First-principles data

Q: What does HSE give for a molybdenum interstitial in alpha-aluminium oxide (net spin 1 μB at charge +5 and 2 μB at charge +4) (remark: the same atoms are lower as another defect; an unsure charge correction)?
A: The total mass-weighted distortion ΔQ (+5/+4) is 0.98 amu^½ Å and the largest single-atom relaxation between charge states +5 and +4 is 0.09 Å.

Q: What does HSE give for a vacancy of Hf next to interstitial H in monoclinic HfO2 [P21/c] (net spin 0 μB at charge +1 and 1 μB at charge 0, in a metastable form at charge 0)?
A: The total mass-weighted distortion ΔQ (+1/0) is 5.40 amu^½ Å and the largest single-atom relaxation between charge states +1 and 0 is 0.75 Å.

Q: What does HISS give for a rhenium substitutional on titanium in rutile titanium(IV) oxide [P4$_2$/mnm] (net spin 2 μB at charge +1 and 3 μB at charge 0, in a metastable form at charge +1) (remark: depends on the cell's size)?
A: The total mass-weighted distortion ΔQ (+1/0) is 1.27 amu^½ Å and the largest single-atom relaxation between charge states +1 and 0 is 0.09 Å.

Q: What does HISS give for a pair made of a zirconium substitutional on silicon and an oxygen vacancy defect in alpha-quartz silicon(IV) oxide [P3$_2$21] (net spin 0 μB at charge +2 and 1 μB at charge +1, in a metastable form at charge +1) (remark: it has rearranged away from the named sites; one charge is never the lowest (negative U); an unsure charge correction)?
A: The total mass-weighted distortion ΔQ (+2/+1) is 17.70 amu^½ Å and the largest single-atom relaxation between charge states +2 and +1 is 1.76 Å.

Q: What does HISS give for Al on C's site in 4H-SiC [P63mc] (on the quasi-cubic site of C, net spin 1 μB at charge +4 and 2 μB at charge +3) (remark: it has rearranged away from the named sites; the spin is unsure; an unsure charge correction)?
A: The total mass-weighted distortion ΔQ (+4/+3) is 7.08 amu^½ Å and the largest single-atom relaxation between charge states +4 and +3 is 1.29 Å.

Task: estimate the HSE result for an iridium substitutional on silicon in zinc-blende SiGe [F$\bar{4}$3m] (an ordered alloy, net spin 1 μB at charge 0 and 0 μB at charge -1) (remark: the same atoms are lower as another defect; the spin is unsure).
Answer: total mass-weighted distortion ΔQ (0/-1) 3.35 amu^½ Å and largest single-atom relaxation between charge states 0 and -1 0.15 Å

Q: What does r²SCAN give for a pair made of a carbon substitutional on nitrogen and a hydrogen interstitial in β-trisilicon tetranitride [P6$_3$/m] (on the N site with 3 Si neighbours at a mean 1.74 Å, net spin 1 μB at charge -1 and 0 μB at charge -2, in a metastable form at charge -1) (remark: one charge is never the lowest (negative U); the pair isn't bound at some charges)?
A: The total mass-weighted distortion ΔQ (-1/-2) is 1.58 amu^½ Å and the largest single-atom relaxation between charge states -1 and -2 is 1.00 Å.

Task: estimate the DD-r²SCAN result for a selenium substitutional on oxygen in bixbyite indium sesquioxide [Ia$\bar{3}$] (net spin 1 μB at charge +1 and 0 μB at charge 0) (remark: one charge is never the lowest (negative U)).
Answer: total mass-weighted distortion ΔQ (+1/0) 4.64 amu^½ Å and largest single-atom relaxation between charge states +1 and 0 0.35 Å

Q: What does r²SCAN give for a pair made of antimony on a lattice site and tellurium on a lattice site in diamond cubic elemental silicon [Fd$\bar{3}$m] (net spin 1 μB at charge +2 and 0 μB at charge +1) (remark: it has rearranged away from the named sites; the pair isn't bound at some charges)?
A: The total mass-weighted distortion ΔQ (+2/+1) is 12.29 amu^½ Å and the largest single-atom relaxation between charge states +2 and +1 is 0.86 Å.

Q: What does HSE give for interstitial O near the interface of Hf$_{0.5}$Zr$_{0.5}$O$_2$/SiO$_2$ on Si(001) (1.5 Å into the amorphous SiO2 from interface 3, the second interface of SiO2 with Hf0.5Zr0.5O2, bonded to 1 O + 1 Si at charge 0, bonded to 2 Si at charge -2) (remark: one site in one model; one charge is only metastable; not converged with the cell's size; this method missed its lab check; includes rebonding)?
A: The mass-weighted distortion ΔQ (-1/-2) is 12.8 amu^½ Å.

Q: What does HSE give for interstitial O near the interface of SiO2 on 4H-SiC(11-20) (7.4 Å into the 4H-SiC from interface 2, bonded to 1 C + 2 Si at charge +2, bonded to 4 Si at charge -2) (remark: one site in one model; a metastable level; its depth differs with its charge; this method missed its lab check; includes rebonding)?
A: The mass-weighted distortion ΔQ (-1/-2) is 12.8 amu^½ Å.

Task: estimate the HISS result for a cobalt substitutional on titanium in antiferrodistortive strontium titanium oxide (net spin 1 μB at charge 0 and 2 μB at charge -1, in a metastable form at charge -1) (remark: the spin is unsure; a lower electronic state was found; depends on the cell's size; may include a distortion of the host itself).
Answer: total mass-weighted distortion ΔQ (0/-1) 2.48 amu^½ Å and largest single-atom relaxation between charge states 0 and -1 0.24 Å

Q: What does HSE give for N_O defect near the interface between amorphous Al$_2$O$_3$ and the amorphous InGaZnO$_4$ beneath it (1.4 Å into the amorphous Al2O3 from interface 2, at a site bonded to 3 Al) (remark: one site in one model; one charge is only metastable; includes a wider rearrangement of the stack; not converged with the cell's size; an unsure charge correction; this method missed its lab check; includes rebonding)?
A: The mass-weighted distortion ΔQ (+4/+3) is 14.3 amu^½ Å.

Q: What does HISS give for Ta on Ga's site in CuAu-I ordered InGaAs2 [P-4m2] (net spin 0 μB at charge +2 and 1 μB at charge +1)?
A: The total mass-weighted distortion ΔQ (+2/+1) is 1.59 amu^½ Å and the largest single-atom relaxation between charge states +2 and +1 is 0.05 Å.

Task: estimate the r²SCAN result for a pair made of a beryllium substitutional on gallium and a gallium vacancy defect in wurtzite gallium mononitride (net spin 2 μB at charge 0 and 3 μB at charge -1) (remark: the same atoms are lower as another defect; may be a broken-symmetry spin state; the spin is unsure).
Answer: total mass-weighted distortion ΔQ (0/-1) 1.33 amu^½ Å and largest single-atom relaxation between charge states 0 and -1 0.11 Å

Q: What does r²SCAN give for a chlorine substitutional on phosphorus in zinc-blende gallium monophosphide [F$\bar{4}$3m] (net spin 1 μB at charge +1 and 0 μB at charge 0) (remark: one charge is never the lowest (negative U))?
A: The total mass-weighted distortion ΔQ (+1/0) is 12.47 amu^½ Å and the largest single-atom relaxation between charge states +1 and 0 is 0.93 Å.

Q: What does HSE give for a Ge vacancy near the GeO$_2$/Ge(001) interface (0.9 Å into the Ge from interface 1, at a site bonded to 2 Ge + 2 O) (remark: one site in one model; one charge is only metastable; the defect moves or rebonds away from this site; includes a wider rearrangement of the stack; not converged with the cell's size; this method missed its lab check; includes rebonding)?
A: The mass-weighted distortion ΔQ (-2/-4) is 24.6 amu^½ Å.

Task: estimate the HSE result for hydrogen interstitial near the interface between orthorhombic HfO$_2$(100) and amorphous SiO$_2$ (1.8 Å into the amorphous SiO2 from interface 1, bonded to 1 O at charge +1, bonded to 1 Si at charge -1) (remark: one site in one model; this method missed its lab check; includes rebonding).
Answer: mass-weighted distortion ΔQ (+1/-1) 7.9 amu^½ Å

Q: What does HSE give for V_As near the HfO$_2$/GaAs(001) interface (Ga-terminated GaAs) (4.7 Å into the GaAs from interface 1, the upper cation-terminated (001) face of GaAs against HfO2, at a site bonded to 4 Ga) (remark: one site in one model; the defect moves or rebonds away from this site; not converged with the cell's size; this method missed its lab check; includes rebonding)?
A: The mass-weighted distortion ΔQ (-1/-3) is 13.5 amu^½ Å.

Task: estimate the HSE result for Zn_Hf defect near the interface between amorphous HfO$_2$ and the amorphous InGaZn$_4$O$_7$ beneath it (1.9 Å into the amorphous HfO2 from interface 2, at a site bonded to 8 O) (remark: one site in one model; includes a wider rearrangement of the stack; involves a charge at which the stack's own anions bond to each other; not converged with the cell's size; this method missed its lab check; includes rebonding).
Answer: mass-weighted distortion ΔQ (0/-2) 19.9 amu^½ Å

Q: What does DD-r²SCAN give for Be on Al's site next to a vacancy of N in wurtzite AlN [P63mc] (net spin 1 μB at charge +1 and 0 μB at charge 0)?
A: The total mass-weighted distortion ΔQ (+1/0) is 2.35 amu^½ Å and the largest single-atom relaxation between charge states +1 and 0 is 0.34 Å.

Task: estimate the HSE result for Si substituting for Ga near the Si$_3$N$_4$/Al$_{0.25}$Ga$_{0.75}$N interfaces on both polar faces (1.5 Å into the Al0.25Ga0.75N from interface 2, the N face, (000-1), of Al0.25Ga0.75N against Si3N4, at a site bonded to 4 N) (remark: one site in one model; one charge is only metastable; this method missed its lab check; includes rebonding).
Answer: mass-weighted distortion ΔQ (+1/-1) 5.5 amu^½ Å

Task: estimate the DD-r²SCAN result for Ag on Zn's site in zinc-blende ZnS [F-43m] (net spin 2 μB at charge +1 and 1 μB at charge 0).
Answer: total mass-weighted distortion ΔQ (+1/0) 2.00 amu^½ Å and largest single-atom relaxation between charge states +1 and 0 0.09 Å

Task: estimate the DD-r²SCAN result for a carbon substitutional on oxygen in rock-salt magnesium monoxide (net spin 3 μB at charge +1 and 2 μB at charge 0).
Answer: total mass-weighted distortion ΔQ (+1/0) 1.44 amu^½ Å and largest single-atom relaxation between charge states +1 and 0 0.09 Å